With DFT (PBEsol), we obtain for AgZnVO₄ (I-4) (remark: doubtful) a hole mass (harmonic mean over directions) of 5.122 m_e.